Simulation summary

PBEsol gives ZrO2 in the tetragonal P42/nmc phase with 6.25% barium and 6.25% molybdenum substitution on the cation sublattice (0 GPa, Zr28Ba2Mo2O64 quasirandom supercell, single configuration) (remark: the same calculation in r2SCAN+rVV10 missed its lab check; the monoclinic phase is strongly distorted) an energy relative to the monoclinic phase of -7.9 meV per formula unit.